Calculated properties

[r2SCAN+rVV10] Hf0.5Zr0.5O2 (polar orthorhombic Pca2₁) doped with Mg on 6.25% of the cation sublattice and charge-balanced by vacancies on 3.12% of O sites, clamped to the polar phase's (111) plane at +2% biaxial strain, in its own lowest orientation, one quasi-random Hf15Zr15Mg2O62 cell: CN_eff(O) = 3.4, average bond length of O = 2.139 angstrom
[r2SCAN+rVV10] non-polar orthorhombic (Pbcn) Hf0.5Zr0.5O2 with La on 3.12% of the cation sites and H on 1.56% of the anion sites, stress-free, one quasi-random Zr16Hf15LaO63H cell: CN_eff(O) = 2.9, average bond length of O = 2.090 angstrom, CN_eff(H) = 2.8, average bond length of H = 2.106 angstrom
[r2SCAN+rVV10] tetragonal Hf0.5Zr0.5O2:Ti (P42/nmc, Ti at 12.5% of cations), clamped to the polar phase's (001) plane at -2% biaxial strain, in its own lowest orientation, one quasi-random Hf14Zr14Ti4O64 cell (remark: the tetragonal cell is distorted, and is tetragonal only on average): CN_eff(O) = 3.1, average bond length of O = 2.087 angstrom
[r2SCAN+rVV10] non-polar orthorhombic HfO2 (space group Pbcn) co-doped with 3.12 cat.% Ca and 3.12 cat.% Mo, stress-free, one quasi-random Hf30CaMoO64 cell: CN_eff(O) = 2.8, average bond length of O = 2.069 angstrom
[r2SCAN+rVV10] polar orthorhombic HfO2 (space group Pca2_1) with 3.12% of the cations replaced by Sc and 3.12% by P, stress-free, one quasi-random Hf30ScPO64 cell: CN_eff(O) = 3.2, average bond length of O = 2.088 angstrom
[r2SCAN+rVV10] non-polar orthorhombic HfO2 (space group Pbcn) co-doped with 3.12 cat.% Mg and 6.25 cat.% Ta, stress-free, one quasi-random Hf29Ta2MgO64 cell: CN_eff(O) = 2.9, average bond length of O = 2.072 angstrom
[r2SCAN+rVV10] Hf0.25Zr0.75O2 (polar orthorhombic Pca2₁) doped with Ga on 12.5% of the cation sublattice and charge-balanced by vacancies on 3.12% of O sites, stress-free, one quasi-random Zr21Hf7Ga4O62 cell (remark: the polar phase is strongly distorted): CN_eff(O) = 3.2, average bond length of O = 2.104 angstrom
[r2SCAN+rVV10] nonpolar orthorhombic Pbcn Hf0.5Zr0.5O2 co-doped with 3.12% Sc on the cation sublattice and 1.56% H on the anion sublattice, stress-free, one quasi-random Zr16Hf15ScO63H cell: CN_eff(O) = 2.9, average bond length of O = 2.086 angstrom, CN_eff(H) = 3.0, average bond length of H = 2.187 angstrom
[r2SCAN+rVV10] polar Pca2₁ Hf0.5Zr0.5O2 with anion-site C at 3.12% and charge-compensating O vacancies at 3.12% of the O sites, stress-free, one quasi-random Hf16Zr16C2O60 cell: CN_eff(O) = 3.4, average bond length of O = 2.139 angstrom
[r2SCAN+rVV10] rock salt Zn0.67Mg0.33O with Sn on 4.17% of the cation sites and compensating vacancies on 4.17% of the cation sites, stress-free, one quasi-random Zn28Mg16Sn2O48 cell: CN_eff(O) = 5.7, average bond length of O = 2.114 angstrom
[r2SCAN+rVV10] non-polar orthorhombic (Pbcn) HfO2 with La on 3.12% of the cation sites, Y on 3.12% of the cation sites and compensating vacancies on 1.56% of the O sites, stress-free, one quasi-random Hf30LaYO63 cell: CN_eff(O) = 2.9, average bond length of O = 2.084 angstrom
[r2SCAN+rVV10] monoclinic (P21/c) Hf0.5Zr0.5O2 with Sn on 6.25% of the cation sites, clamped to the polar phase's (111) plane at -2% biaxial strain, in its own lowest orientation, one quasi-random Hf15Zr15Sn2O64 cell (remark: the monoclinic phase is strongly distorted): CN_eff(O) = 3.2, average bond length of O = 2.116 angstrom
[r2SCAN+rVV10] antipolar Pbca Hf0.5Zr0.5O2 with a cation-site Mg fraction of 3.12% and O-site vacancy fractions of 1.56% compensating plus 1.56% uncompensated, stress-free, one quasi-random Zr16Hf15MgO62 cell: CN_eff(O) = 3.4, average bond length of O = 2.133 angstrom
[r2SCAN+rVV10] Hf0.25Zr0.75O2 (polar orthorhombic Pca2₁) doped with Sr on 6.25% of the cation sublattice and charge-balanced by vacancies on 3.12% of O sites, stress-free, one quasi-random Zr23Hf7Sr2O62 cell: CN_eff(O) = 3.3, average bond length of O = 2.138 angstrom
[r2SCAN+rVV10] antipolar orthorhombic (Pbca) HfO2 co-doped with 3.12 cat.% Ba and 6.25 cat.% Ta, stress-free, one quasi-random Hf29Ta2BaO64 cell: CN_eff(O) = 3.3, average bond length of O = 2.127 angstrom